Simulation summary

## FeSi-type ruthenium monosilicide, point defect Ar$_{i}$
r2SCAN results
remark: this charge state isn't settled
distance from the Ar atom to its nearest neighbour, Ru (charge 0): 2.18 Å